crystal, space group, functional, remark, highest optical phonon frequency at Γ [cm⁻¹]
Ag2 Ni3 Y1, "P6/mmm, no. 191", MACE-MPA-0 (machine-learned potential), without LO-TO splitting, 246
Pd3 W1, "P6₃/mmc, no. 194", HSEsol, without LO-TO splitting, 249